DFT results

Ga1 Pd1 Sr2 (R3m)
functional: r2SCAN+rVV10
bulk modulus B_0: 23 GPa

MgFeCr4O8 (F-43m)
functional: r2SCAN+U
ΔE_f: -2.39 eV per atom

Al1 As1 Se1 Zn1 (R3m)
functional: DFT-r2SCAN
r2SCAN-calculated ε_inf: 7.30

Cd1 In1 Sb1 Te1 (R3m)
functional: r2SCAN+rVV10
bulk modulus B_0: 44 GPa

barium metaplumbate (Imma)
functional: AFQMC on cohesion (against r2SCAN)
cohesive energy correction ΔE_coh from AFQMC: 0.11 eV per atom

half-Heusler ZrPdGe
functional: DFT-r2SCAN
ΔE_f: -0.85 eV per atom

Sm2Co2Ga (Immm)
functional: DFT-PBEsol
crystallographic density D_x: 8.89 g/cm3
energy above the convex hull of competing phases: 10 meV atom⁻¹
electronic density of states at the Fermi level N(E_F): 0.93 per eV per atom

Ir2 Li1 Sm2 (Immm)
functional: the free ion's multiplets
effective magnetic moment of the free f ion at 300 K: 1.6 μ_B

Cs3 F6 Tl1 (I4/mmm)
functional: DFT-r2SCAN
ΔE_f: -2.58 eV per atom

Gd2IrHg (P4/mmm), (212) surface
functional: r2SCAN+rVV10
workfunction: 3.23 eV

Ba2Tl (I4/mmm)
functional: optB86b-vdW
crystallographic density D_x: 5.90 g/cm3
energy above the convex hull of competing phases: 9 meV atom⁻¹
electronic density of states at the Fermi level N(E_F): 0.66 per eV per atom

H1 O3 Sb1 (P2_1/c)
functional: DFT-r2SCAN
net spin moment: 0.00 Bohr magnetons per atom

Pd2PtCu (Cmmm), (100) surface
functional: DFT-r2SCAN
surface energy per unit area: 1.90 J/m2

Mn4Fe2Ga3 (C2/m)
functional: DFT-r2SCAN
highest magnetic moment on any atom: 3.71 μ_B
volume magnetization μ_0M: 0.57 T
modulus of the electron spin polarization P(E_F): 14 %
min(E_non-FM) − E_FM: -52 meV per magnetic atom

potassium thioantimonite (P2_13), (100) surface plane
functional: r2SCAN+rVV10
valence band maximum below the vacuum level: 4.22 eV

Co6 Fe1 Mn5 (Cmmm)
functional: DFT-r2SCAN
highest magnetic moment on any atom: 3.18 μ_B
volume magnetization μ_0M: 2.27 T

Li1 S2 Y1 (R-3m), (0001) surface plane
functional: r2SCAN+rVV10
remark: may be polar
surface energy per unit area: 1.46 J/m2

zincochromite (zinc chromite)
functional: DFT-HSE06
HSE06 Young's modulus: 222 GPa
shear modulus (HSE06): 84 GPa
bulk modulus: 200.7 GPa
experiment: bulk modulus 183.1 GPa (spinel)

Ag4 Se2 Te1 (C2/m)
functional: GW (G0W0 from r2SCAN)
computed E_g: 0.28 eV

Cu2GeTeS2 (Cc)
functional: DFT-r2SCAN
crystallographic density D_x: 5.20 g/cm3
energy above the convex hull of competing phases: 22 meV atom⁻¹
E_coh: 3.61 eV per atom

As2 S2 Te1 (C2/m)
functional: DFT-HSE06
computed E_g: 1.44 eV

Ni1 Tc1 (P4/mmm), (101) surface plane
functional: DFT-r2SCAN
workfunction: 5.16 eV

cubic distrontium silicide
functional: DFT-HSE06
computed E_g (direct): 0.77 eV
computed band gap in the presence of spin-orbit coupling: 0.74 eV

SnGe3Te4 (R3m)
functional: r2SCAN+rVV10
crystallographic density D_x: 6.10 g/cm3
energy above the convex hull of competing phases: 38 meV atom⁻¹
E_coh: 3.29 eV per atom

Fe6 Ga1 (R-3m), (0001) surface plane
functional: DFT-r2SCAN
workfunction: 4.44 eV

Mn3Ni9Ga4 (P4/mmm)
functional: DFT-r2SCAN
mean atomic volume: 11.8 Å^3/atom

barium diselenite (P2_1/c)
functional: DFT-r2SCAN
mean atomic volume: 16.4 Å^3/atom

Al2 Be1 N4 Si1 (Pmn2_1)
functional: diffusion Monte Carlo on cohesion (with LDA's fixed nodes, against r2SCAN)
ΔE_coh (DMC − DFT): -0.02 eV per atom

Cs3MnH5 (I4/mcm)
functional: DFT-r2SCAN
modulus of rigidity (G): 8 GPa
elastic modulus (E): 21 GPa

NiAs-type ScTe (P63/mmc), (20-21) surface
functional: DFT-r2SCAN
workfunction: 3.15 eV

La2 Ni2 O5 (C2/c)
functional: r2SCAN+U
computed E_g (direct): 2.44 eV

O1 Sc2 Se2 (Pnma)
functional: DFT-r2SCAN
net spin moment: 0.00 Bohr magnetons per atom